Computed values

crystal; space group; system; functional; remark; result
CuPt-ordered In₀.₅Ga₀.₅As; -; -; MACE-MPA-0 (machine-learned potential); -; volume 26.8 Å³ per atom
ZnReTaHf; F-43m; -; MACE-MPA-0 (machine-learned potential); -; "G_Hill 42.81 GPa; modulus of elasticity (Hill average) 118.6 GPa; elastic stiffness coefficient c11 195.2 GPa; elastic stiffness coefficient c12 161.8 GPa; elastic stiffness coefficient c44 78.73 GPa; Hill-averaged Poisson ratio 0.386"
TaGeSi; P4mm; -; PBEsol; -; D(E) averaged from about 0.4 eV below to about 0.4 eV above E_F 0.281 states/eV per atom
fluorite-type LaH₂; -; -; TPSS; -; "D(E) averaged from about 0.2 eV below to about 0.2 eV above E_F 0.305 states/eV per atom; ⟨v_F⟩ 5.318 10⁵ m/s"
ordered Ge₁.₅Si₁.₅N₄; P-6; -; LDA; doubtful; reciprocal of the direction-averaged inverse hole effective mass 4.411 mₑ
Al₃Cu; P4/mmm; -; r²SCAN+D4; -; calculated band-gap energy 0.00 eV
Ni₃CoFe₄; P4mm; +2.4% biaxial strain in the (100) plane, other dimensions held; MEAM (force field); -; "strain energy 16.16 meV per atom; mean biaxial stress (tension positive) 8.847 GPa"
IrRu₃O₈; C2/m; -0.75% biaxial strain in the (001) plane; PBEsol; -; calculated band-gap energy 0.00 eV